AgNbSe₂ (space group No. 186) was studied in r2SCAN+D4 (remark: the crystal is unstable), where its energy to give off solid Se equals 0.16 eV per atom.

Within r2SCAN+rVV10, silver protactinium selenide (AgPaSe$_3$) (space group #63) is found to have an energy to give off solid Se of 0.53 eV per atom and a mass that the first step gives off as Se of 6.9 %.

LiTlZnSe2 (space group P3m1) was studied in r²SCAN (remark: the crystal is unstable), where its energy to give off solid Se equals 1.07 eV per atom.